TASK on r2SCAN geometries run on cubic elemental silicon in Fd-3m, twin lamella with a thickness of 3d (d = interplanar spacing) on (111), interface pair recurring every 57 Å (remark: not checked against measurements) finished: theoretical energy gap Eg of the pristine crystal (no fault) = 1.019 eV
r2SCAN+rVV10 run on Mo (110), bare, reaction Mo(NMe2)4 → Mo(NMe2)3* + NMe2* (Mo(NMe2)4 = tetrakis(dimethylamido)molybdenum) at a full inhibitor layer of acetylacetone (enol) (bound by Hacac → C5H7O2* + ½ H2; 3.3 per nm²), 1.54 nm² surface unit cell (remark: not checked against measurements; from a constrained structure, not a true saddle; the inhibitors move aside, over an unknown barrier) finished: transition-state energy relative to the separated reactants = 4.30 eV, activation energy Ea referenced to the adsorbed state = 5.03 eV, increase in TS energy caused by the inhibitor, relative to the uninhibited surface, each at its best site = 8.57 eV